Computed values

We ran r2SCAN on HSE06 geometries on a pair made of Nb replacing Hf and H at an interstitial site (Nb_Hf–H_i) in baddeleyite-type hafnium dioxide (charge -1, spin 1/2, about C1 symmetry, nucleus: Nb with 1 H at 1.76 Å and 7 O at 2.08 to 2.32 Å, part of the defect and with the most spin) (remark: transition-metal guests' couplings missed their lab check; much of the isotropic part may be the PAW potential's error; the PAW potential put a test molecule's isotropic part far off; the orbital term is left out, and may be large; in a test radical the isotropic part was over 25% off the all-electron value) and found that its isotropic ⁹³Nb hyperfine coupling a is -331 MHz.
When Ta at an interstitial site (Ta_i) in ordered Ga0.75Al0.25P in P-43m, cubic (an ordered alloy, in the growth that favours it most, with chemical potentials relative to the elements of -1 eV for Ta) is calculated with r2SCAN with HSE06 band edges (remark: a lower state may be missing; the defect may not keep this charge in a larger cell; an unsure finite-size correction; not checked against measurements), the formation energy with Fermi level at valence band top (charge +5) is 3.18 eV.